Simulation summary

When SrAg2AlSi in Imm2 is calculated with r²SCAN, the elastic constant C11 is 126 GPa, the elastic constant C12 is 25.9 GPa, the elastic constant C13 is 60.9 GPa, the elastic constant C22 is 126 GPa, the elastic constant C23 is 46.9 GPa and the elastic constant C33 is 115 GPa.